With LAK ΔSCF on r²SCAN geometries, we obtain for an In atom (neighbours O at 2.07, 2.08, 2.28 and 2.40 Å; H at 1.81 Å; nearest metal Ga at 3.05 Å; 1.81 Å from the defect) at an O vacancy holding one H (charge +1; as H on metal; the missing O was bonded to 3 In and 1 Ga; nearest metals In at 1.9 Å, In at 2.5 Å, In at 2.6 Å, Ga at 2.7 Å and Zn at 3.0 Å) in amorphous 1:2:1 indium-gallium-zinc oxide (remark: not checked against measurements; a learned potential made the glass; includes a lasting rearrangement of the glass; without the cell's charged background, about 0.2 eV higher per unit of positive charge) a XPS chemical shift ΔEb of the In 3d level relative to its mean in the defect-free film of 0.23 eV.
Calculations on the reaction [C4H10N]* + Ru(tmm)(CO)3 → [C4H10N]Ru(tmm)(CO)2* + CO (Ru(tmm)(CO)3 = tricarbonyl(trimethylenemethane)ruthenium) at a full inhibitor layer of butylamine (bound by BuNH2 → C4H10N* + ½ H2; 5.6 per nm²) on bare TiN(100) surface (at a gas pressure of 10 Pa, in a 1.78 nm² simulation cell) with transition-state theory on r²SCAN+rVV10 (remark: not checked against measurements; from a constrained structure, not a true saddle; its electronic state is in doubt; the final products' energy is unknown; with estimated vibrations) yield a log10(net TOF / s⁻¹) at 150 °C, without competing reactions of -42.4, a log10(net TOF / s⁻¹) at 250 °C, without competing reactions of -34.8 and a log10(net TOF / s⁻¹) at 350 °C, without competing reactions of -29.6.
Calculations on NH3 adlayer/TiSi(210) (Si-terminated, b < c < a) (supercell area of 0.97 nm²) with harmonic free energies on rev-vdW-DF2 (remark: not checked against measurements; rough, and ignores reactions) yield an equilibrium surface density of the adlayer, 200 °C, 10 Pa NH3 of 1.0 per nm², an equilibrium surface density of the adlayer, 300 °C, 10 Pa NH3 of 0.0 per nm² and an equilibrium surface density of the adlayer, 400 °C, 10 Pa NH3 of 0.0 per nm².
Calculations on gaseous ZnC10H20N2S4 in the saturated vapor over solid Zn2(S2CNEt2)4 (molecular solid, space group: P21/c, formula units per primitive cell: 2) with r²SCAN-D4//rev-vdW-DF2 (remark: the same calculation in rev-vdW-DF2 missed its lab check on differences between like compounds; melting and decomposition are ignored; this method overstates metal-organics' vapor pressures, on average over tenfold) yield a vapor mole fraction yi at P_sat = 1 Torr of 1.
With ωB97M-V//ωB97X-D3(BJ), we obtain for gaseous CuH(acac) (name: (acetylacetonato)hydridocopper) a proportion of C 2p character in the vertically ionised molecular orbital of 59 %, a proportion of O 2p character in the vertically ionised molecular orbital of 34 % and an RMS radius of the orbital vacated by vertical ionization of 1.7 Å.
With r²SCAN+rVV10, we obtain for Br_N in free-standing monolayer h-BN (remark: a further charge may be stable) a q at EF = E_VBM + Eg/2 of 0.00 e.
Calculations on Br on N's site in wurtzite AlN (P63mc) (charge +2) with HSE06 hybrid DFT yield a smallest eigenvalue of the on-site force-constant matrix of Br of 12.2 eV/Å², a Br self-force constant in the principal direction of intermediate stiffness of 13.9 eV/Å² and an on-site force constant of Br along the stiffest direction of 13.9 eV/Å².
Calculations on Ru(PhEt)(chd) adsorbed on Ru(0001) precovered with 7.5 O per nm² (1.59 nm² cell, PhEt: ethylbenzene, chd: 1,3-cyclohexadiene) with r²SCAN+rVV10//rev-vdW-DF2 (remark: the same calculation in rev-vdW-DF2 missed its lab check on clean surfaces) yield a surface binding energy of the adsorbate, Eb (negative if bound) of -1.93 eV and an adsorption energy difference from the bare surface (positive if weaker) of 0.46 eV.